First-principles data

r2SCAN+rVV10 with HSE06 band edges gives substitutional C on the Bi site (C$_{\mathrm{Bi}}$) in anti-K2NiF4-type Ca$_{4}$Bi$_{2}$O a transition level above valence band (0/-1) of 0.01 eV and a transition level below conduction band (0/-1) of 1.42 eV.
hybrid DFT (HSE06) predicts that Lu on the Ba site (Lu$_{\mathrm{Ba}}$) in Ba$_{3}$Lu$_{4}$O$_{9}$ in R3 (site 3a at 0 0 0.16) (remark: further charges may be stable) has a transition level above valence band (+1/-1) of 4.92 eV and a transition level below conduction band (+1/-1) of 0.17 eV.
DD-RSH-CAM predicts that a Tl vacancy (V$_{\mathrm{Tl}}$) in TlCuThSe$_{3}$ in Cmcm has a transition level above valence band (0/-1) of 0.03 eV and a transition level below conduction band (0/-1) of 2.31 eV.
DD-RSH-CAM predicts that an O vacancy (V$_{\mathrm{O}}$) in MoO$_{3}$ in Pna2$_{1}$ (site 4a at 0.25 0.77 0.54) (remark: further charges may be stable) has a transition level above valence band (+2/+1) of 3.07 eV and a transition level below conduction band (+2/+1) of 0.83 eV.